zinc-blende carborundum, Y_{Si} center
functional: DFT (r2SCAN)
Bader charge of the Y atom in charge state 0: 1.80 e
Bader charge of the Y atom in charge state -1: 1.78 e

fluorinated bixbyite Y2O3(111), with 3.1 F per nm², top Y atom (originally bonded to 3 O and 3 F) carrying 1 CH3 (the surface has 1 F fewer), 1.94 nm² cell
functional: r2SCAN+rVV10
Bader partial charge on the yttrium atom: 2.22 e
total net charge on the ligands (Bader): -0.75 e
outward movement of the Y atom: 0.00 Å
shortest Y-surface bond distance, d_min: 2.18 Å
number of surface atoms still bonded to the Y atom: 5